At the HSE06 hybrid DFT level, BeSiP₂ (I4̄2d, #122) shows a computed band gap of 1.87 eV.
At the r²SCAN+rVV10 level, Tl₄SnS₄ (P2/m, #10) shows a computed band gap of 0.77 eV. As measured, Tl4SnS4 (P21/c) has a band gap of 1.31 eV.
At the r²SCAN+U level, YWO4 (P21/m) shows a computed band gap of 1.94 eV.
According to r²SCAN+rVV10, VCoSb (F-43m) has a computed band gap of 0.00 eV.
According to HSE06 hybrid DFT, CuNi2O4 (C2/c) has a computed band gap of 1.80 eV.
According to r2SCAN meta-GGA, Ba₂MnAlN₃ (P6₃mc, #186) has a computed band gap of 0.00 eV.
At the HSE06 hybrid DFT level, Li₅CuO₃ (P3m1, #156) shows a computed band gap of 2.90 eV.
At the r²SCAN+rVV10 level, Be₂(BO₃)(OH) (C2, #5) shows a computed band gap of 5.59 eV.
At the r²SCAN+U level, SrMnGa₂O₆ (C2/c, #15) shows a computed band gap of 2.47 eV.
At the r²SCAN+rVV10 level, In₂SnO₄ (P2₁/c, #14) shows a computed band gap of 1.62 eV.
According to HSE06 hybrid DFT, Li₂CuF₆ (P4₂/mnm, #136) has a computed band gap of 1.99 eV.
At the r2SCAN meta-GGA level, CoIr (P6₃/mmc, #194) shows a computed band gap of 0.00 eV.
According to r²SCAN+U, Cu₂Zn₂MnSnO₆ (Pm, #6) has a computed band gap of 1.00 eV.
At the r2SCAN meta-GGA level, Cu₂MoO₃ (P3, #143) shows a computed band gap of 0.00 eV.
According to HSE06 hybrid DFT, Ge₆AsTe₆Br₃ (R3m, #160) has a computed band gap of 1.05 eV.
According to r2SCAN meta-GGA, AlCr₂V₄N₇ (R3̄m, #166) (without spin polarization) has a computed band gap of 0.00 eV.
At the r2SCAN meta-GGA level, Mn₂NiPdCu₄ (P4/mmm, #123) shows a computed band gap of 0.00 eV.
At the HSE06 hybrid DFT level, Be₄Ni₃Al₅O₁₆ (C2/m, #12) shows a computed band gap of 1.79 eV.
According to r²SCAN+rVV10, SbAsSe₄ (P2₁, #4) has a computed band gap of 1.11 eV.
At the r²SCAN+rVV10 level, La₃GaP₄ (Pmc2₁, #26) shows a computed band gap of 0.00 eV.
According to r2SCAN meta-GGA, Zr3MoN6 (Ibca) has a computed band gap of 0.71 eV.
At the r²SCANh level, W₂O₅I₂ (C2/c, #15) shows a computed band gap of 0.89 eV.
At the r²SCAN+rVV10 level, Sr₃ZrSe₅ (C2/m, #12) shows a computed band gap of 0.00 eV.
According to r²SCAN+rVV10, GeSe2 (P42/nmc) has a computed band gap of 0.50 eV. Experiment gives GeSe2 (amorphous) an optical gap of 2.2 eV (optical absorption).
At the r2SCAN meta-GGA level, AuInGa2O6 (Cmmm) shows a computed band gap of 2.23 eV.
According to HSE06 hybrid DFT, Mn₃MoO₆ (R3̄, #148) has a computed band gap of 1.64 eV.
According to r2SCAN meta-GGA, Fe₂Rh (I4/mmm, #139) has a computed band gap of 0.00 eV.
At the HSE06 hybrid DFT level, CrRuP (Pnma) shows a computed band gap of 0.31 eV.
At the r2SCAN meta-GGA level, Cs₂C₂ (P6̄2m, #189) shows a computed band gap of 3.29 eV.
According to HSE06 hybrid DFT, Y2Ti2O7 (P21) has a computed band gap of 4.73 eV.
At the r2SCAN meta-GGA level, Hf₂Mo (Cmcm, #63) shows a computed band gap of 0.00 eV.
At the r²SCAN+rVV10 level, AlSbO3S (P21/c) shows a computed band gap of 0.86 eV.